Q: What does r²SCAN give for orthorhombic YScSe3 (Cmcm)?
A: The ρ is 5.20 g/cm³, the energy relative to the most stable decomposition products is 23 meV atom⁻¹ and the cohesive energy is 5.21 eV/atom.

Task: estimate the an optimally tuned hybrid (PBE-based) result for Pr2(CN2)NBr (Cmmm) (remark: 4f levels left out).
Answer: calculated E_g,dir − E_g,fund (OT hybrid functional) 0.75 eV, tuned short-range Fock exchange fraction α 13.8 % and Wannier function spread (tuning orbital) 2.58 Å²